PBEsol predicts that As1 Ca1 I2 Mg3 P1 in No. 6 has a mean nearest-neighbour (NN) distance of calcium for a coordination number of 3 of 2.845 Å and a mean nearest-neighbour (NN) distance of magnesium for a coordination number of 3 of 2.617 Å.